Calculated properties

crystal & system & functional & remark & result \\
\hline
the aqueous oxidation of the Si-C bond of SiF3-CH2SiH3 (a cluster model of SiC or SiCO) by HO2⁻ & 3 further explicit waters, etchant at 1 mol/L, multistep oxidation & LC-ωPBE-D3(BJ)/SMD//B3LYP-D4 & this method missed its lab check & largest free energy barrier at 25 °C measured from the reactants or any preceding on- or off-pathway minimum 153.2 kJ/mol; log10 of the reaction rate per bond in 1/s from the Eyring equation at 25 °C with 1 M etchant -14.0 \\
Si–O bond-breaking reaction of the SiO2 model cluster Si(OSiH3)3-OSiH3 with HF and H3PO4 in water & 3 more waters included explicitly, 1 mol dm⁻³ etchant with its components already associated, proceeds associatively & LC-ωPBE-D3(BJ)/SMD//B3LYP-D4 & this method missed its lab check & effective activation Gibbs energy at 25 °C (maximum rise above the lowest preceding minimum, reactants included) 70.6 kJ/mol; log10 k (Eyring, per bond, k in s⁻¹, 25 °C, 1 M preassociated etchant) 0.4 \\
H3PO4-mediated hydrolytic Ge–Ge scission of GeH(GeH3)2-GeH3, a cluster model for germanium, in water & explicit solvation +3 H2O, 1 M etchant, an alternative to the best path found, dissociative & ωB97M-V/C-PCM//B3LYP-D4 & this method missed its lab check; rough, as a constrained structure stands in for a saddle; ωB97M-V's barriers for Ge and SiGe are far above those from measured etch rates & effective activation Gibbs energy at 25 °C (maximum rise above the lowest preceding minimum, reactants included) 211.8 kJ/mol \\
Si–N bond cleavage by aqueous HF2⁻ in the silicon nitride cluster model Si(OH)3-NH2 & explicit solvation by 6 further H2O, 1 mol dm⁻³ etchant, by an associative mechanism & r²SCAN-D4/SMD//B3LYP-D4 & this method missed its lab check; ωB97M-V's Si-N barriers are far below those from measured etch rates & effective activation Gibbs energy at 25 °C (maximum rise above the lowest preceding minimum, reactants included) 26.6 kJ/mol; log10 of the reaction rate per bond in 1/s from the Eyring equation at 25 °C with 1 M etchant 8.1 \\
the aqueous oxidation of the Si-Sb bond of SiH2(OH)-SbH2 (a cluster model of antimony-doped silicon) by H2O2 with HF & 3 further explicit waters, etchant at 1 mol/L, its parts already together, a second alternative to the lowest path found, multistep oxidation & ωB97M-V/SMD//B3LYP-D4 & this method missed its lab check & effective activation Gibbs energy at 25 °C (maximum rise above the lowest preceding minimum, reactants included) 103.2 kJ/mol \\
the aqueous cleavage of the Si-O bond of Si(OH)F2-OSiH3 (a cluster model of SiO2) by HF & 6 further explicit waters, etchant at 1 mol/L, associative path & r²SCAN-D4/SMD//B3LYP-D4 & this method missed its lab check & effective activation Gibbs energy at 25 °C (maximum rise above the lowest preceding minimum, reactants included) 38.7 kJ/mol; log10 of the reaction rate per bond in 1/s from the Eyring equation at 25 °C with 1 M etchant 6.0 \\
HO2⁻ cleavage of the Si–N bond in Si(NHSiH3)(NH2)2–NH2 (Si3N4 cluster model) in aqueous solution, without O–O bond scission & explicit solvation by 3 further H2O, 1 mol dm⁻³ etchant, by an associative mechanism & LC-ωPBE-D3(BJ)/SMD//B3LYP-D4 & this method missed its lab check; ωB97M-V's Si-N barriers are far below those from measured etch rates & effective activation Gibbs energy at 25 °C (maximum rise above the lowest preceding minimum, reactants included) 41.3 kJ/mol; log10 of the reaction rate per bond in 1/s from the Eyring equation at 25 °C with 1 M etchant 5.6 \\
Si(NHSiH3)(OH)2-NHSiH3 + N(CH3)4⁺/OH⁻ reaction in water (Si–N cleavage, silicon nitride cluster model) & 3 more waters included explicitly, 1 mol dm⁻³ etchant with its components already associated, proceeds associatively & ωB97M-V/C-PCM//B3LYP-D4 & this method missed its lab check; ωB97M-V's Si-N barriers are far below those from measured etch rates & effective activation Gibbs energy at 25 °C (maximum rise above the lowest preceding minimum, reactants included) 58.9 kJ/mol; log10 k (Eyring, per bond, k in s⁻¹, 25 °C, 1 M preassociated etchant) 2.5 \\
breaking of the Hf–O bond of cluster Hf(OH)3–OAl(OH)2(H2O) (model of doped or mixed HfO2) by OH⁻ ions in water & with 3 extra water molecules treated explicitly, 1 mol L⁻¹ etchant, via hydrolysis & PBE0-D3(BJ)/SMD//B3LYP-D4 & this method missed its lab check; the metal has fewer neighbors than in many solids, so may react far more easily than its film; the metal may hold too few waters; ωB97M-V's barriers on metals are below measured ones; forms with a further bridge, which can be much lower, were left out & effective activation Gibbs energy at 25 °C (maximum rise above the lowest preceding minimum, reactants included) 46.6 kJ/mol; log10 of the reaction rate per bond in 1/s from the Eyring equation at 25 °C with 1 M etchant 4.6 \\
the aqueous oxidation of the Si-H bond of Si(GeH3)3-H (a cluster model of SiGe) by H2O2 with F⁻ & 3 further explicit waters, etchant at 1 mol/L, its parts already together, multistep oxidation & ωB97M-V/SMD//B3LYP-D4 & this method missed its lab check & effective activation Gibbs energy at 25 °C (maximum rise above the lowest preceding minimum, reactants included) 132.7 kJ/mol; log10 k (Eyring, per bond, k in s⁻¹, 25 °C, 1 M preassociated etchant) -10.5 \\
hafnium silicate model compound SiF3-OHf(OH)3 undergoing Si–O cleavage by OH⁻ in aqueous medium & 3 added explicit waters, c(etchant) = 1 mol/L, associative path instead of the lowest path located & ωB97M-V/C-PCM//B3LYP-D4 & this method missed its lab check; the metal has fewer neighbors than in many solids, so may react far more easily than its film; the metal may hold too few waters; forms with a further bridge, which can be much lower, were left out & effective activation Gibbs energy at 25 °C (maximum rise above the lowest preceding minimum, reactants included) 62.3 kJ/mol \\
Si-O bond breaking by H2O, with assistance from H3PO4, in the water-solvated Si(OSiH3)2(OH)-OH cluster model of SiO2 & 3 added explicit waters, c(etchant) = 1 mol/L, associative path instead of the lowest path located & LC-ωPBE-D3(BJ)/SMD//B3LYP-D4 & this method missed its lab check & effective activation Gibbs energy at 25 °C (maximum rise above the lowest preceding minimum, reactants included) 81.0 kJ/mol \\
the aqueous cleavage of the Si-Si bond of SiH2F-SiH3 (a cluster model of silicon) by water (helped by H3PO4) & 3 further explicit waters, etchant at 1 mol/L, associative path & LC-ωPBE-D3(BJ)/SMD//B3LYP-D4 & this method missed its lab check; the vibrations don't confirm a saddle & effective activation Gibbs energy at 25 °C (maximum rise above the lowest preceding minimum, reactants included) 115.8 kJ/mol; log10 of the reaction rate per bond in 1/s from the Eyring equation at 25 °C with 1 M etchant -7.5 \\
aqueous cleavage of the Si-Si bond of SiH(OSiH3)(SiH3)-SiH3 (a cluster model of silicon's native oxide) by F⁻ with NH4⁺ & 3 more waters included explicitly, 1 mol dm⁻³ etchant with its components already associated, proceeds associatively & LC-ωPBE-D3(BJ)/SMD//B3LYP-D4 & this method missed its lab check & effective activation Gibbs energy at 25 °C (maximum rise above the lowest preceding minimum, reactants included) 91.1 kJ/mol; log10 k (Eyring, per bond, k in s⁻¹, 25 °C, 1 M preassociated etchant) -3.2 \\
OH⁻ attack on a SiH2F-GeH3 cluster representing SiGe with Si–Ge bond rupture in aqueous medium & explicit solvation by 3 further H2O, 1 mol dm⁻³ etchant, by an associative mechanism & LC-ωPBE-D3(BJ)/SMD//B3LYP-D4 & this method missed its lab check; rough, as its top isn't a saddle; ωB97M-V's barriers for Ge and SiGe are far above those from measured etch rates & effective activation Gibbs energy at 25 °C (maximum rise above the lowest preceding minimum, reactants included) 31.9 kJ/mol; log10 of the reaction rate per bond in 1/s from the Eyring equation at 25 °C with 1 M etchant 7.2 \\
breaking of the Si-N bond by F⁻(aq) in silicon nitride modeled as the cluster Si(OH)3-NHSiH3 & 2 added explicit waters, c(etchant) = 1 mol/L, associative path instead of the lowest path located & DLPNO-CCSD(T)/CBS//B3LYP-D4 plus ωB97M-V/SMD solvation & this method missed its lab check; ωB97M-V's Si-N barriers are far below those from measured etch rates & effective activation Gibbs energy at 25 °C (maximum rise above the lowest preceding minimum, reactants included) 56.3 kJ/mol \\
the aqueous cleavage of the In-N bond of In(OH)F(H2O)-NHIn(OH)2(H2O) (a cluster model of InN) by H3PO4 & 3 further explicit waters, etchant at 1 mol/L, an alternative to the lowest path found, a path on which the metal first binds the new group & r²SCAN-D4/SMD//B3LYP-D4 & this method missed its lab check; the metal has fewer neighbors than in many solids, so may react far more easily than its film; the metal may hold too few waters; ωB97M-V's barriers on metals are below measured ones; forms with a further bridge, which can be much lower, were left out & effective activation Gibbs energy at 25 °C (maximum rise above the lowest preceding minimum, reactants included) 73.2 kJ/mol \\
the aqueous cleavage of the Si-N bond of Si(NH2)2(OH)-NHSiH3 (a cluster model of silicon nitride) by HF2⁻ & 4 further explicit waters, etchant at 1 mol/L, an alternative to the lowest path found, associative path & r²SCAN-D4/SMD//B3LYP-D4 & this method missed its lab check; ωB97M-V's Si-N barriers are far below those from measured etch rates & effective activation Gibbs energy at 25 °C (maximum rise above the lowest preceding minimum, reactants included) 85.8 kJ/mol \\
oxidation of the Si–Ge bond in the SiGe cluster model Si(OH)2F-GeH3 by HO2⁻ in water & 3 more waters included explicitly, 1 mol dm⁻³ etchant, oxidation proceeds stepwise & ωB97M-V/C-PCM//B3LYP-D4 & this method missed its lab check; the vibrations don't confirm a saddle; ωB97M-V's barriers for Ge and SiGe are far above those from measured etch rates & effective activation Gibbs energy at 25 °C (maximum rise above the lowest preceding minimum, reactants included) 34.1 kJ/mol; log10 of the reaction rate per bond in 1/s from the Eyring equation at 25 °C with 1 M etchant 6.8 \\
HF2⁻ attack on a Si(OH)3-Ge(GeH3)3 cluster representing SiGe with Si–Ge bond rupture in aqueous medium & explicit solvation by 3 further H2O, 1 mol dm⁻³ etchant, by an associative mechanism & PBE0-D3(BJ)/SMD//B3LYP-D4 & this method missed its lab check; ωB97M-V's barriers for Ge and SiGe are far above those from measured etch rates & effective activation Gibbs energy at 25 °C (maximum rise above the lowest preceding minimum, reactants included) 57.5 kJ/mol; log10 of the reaction rate per bond in 1/s from the Eyring equation at 25 °C with 1 M etchant 2.7 \\
aqueous-phase HF plus H3O⁺ step cleaving the Ge-Ge bond of GeH(GeH3)2-GeH3 (cluster representation of germanium) & 3 additional explicit water molecules, 1 M preassociated etchant, direct pathway without an adduct, not the lowest pathway found & ωB97M-V/C-PCM//B3LYP-D4 & this method missed its lab check; a structure keeps a stray imaginary mode; ωB97M-V's barriers for Ge and SiGe are far above those from measured etch rates & effective activation Gibbs energy at 25 °C (maximum rise above the lowest preceding minimum, reactants included) 202.8 kJ/mol \\
the aqueous cleavage of the Ge-O bond of Ge(OH)3-OGe(OH)3 (a cluster model of GeO2) by HF & 1 further explicit water, etchant at 1 mol/L, associative path & ωB97M-V/SMD//B3LYP-D4 & this method missed its lab check & effective activation Gibbs energy at 25 °C (maximum rise above the lowest preceding minimum, reactants included) 35.3 kJ/mol; log10 of the reaction rate per bond in 1/s from the Eyring equation at 25 °C with 1 M etchant 6.6; log_10 of the per-bond second-order Eyring rate constant (M⁻¹ s⁻¹) at 25 °C in the dilute limit 6.6 \\
wet-etch cleavage of the Ge–O bond of Ge(GeH3)3–OGeH3 (Ge native-oxide cluster model) by HCl(aq) & 3 more waters included explicitly, 1 mol dm⁻³ etchant with its components already associated, proceeds associatively & ωB97M-V/SMD//B3LYP-D4 & this method missed its lab check; rough, as its top isn't a saddle & effective activation Gibbs energy at 25 °C (maximum rise above the lowest preceding minimum, reactants included) 22.8 kJ/mol; log10 k (Eyring, per bond, k in s⁻¹, 25 °C, 1 M preassociated etchant) 8.8 \\
the aqueous cleavage of the Ge-O bond of GeH(SiH3)2-OH (a cluster model of SiGe) by H3PO4 & 3 further explicit waters, etchant at 1 mol/L, an alternative to the lowest path found, associative path & LC-ωPBE-D3(BJ)/SMD//B3LYP-D4 & this method missed its lab check & effective activation Gibbs energy at 25 °C (maximum rise above the lowest preceding minimum, reactants included) 48.1 kJ/mol \\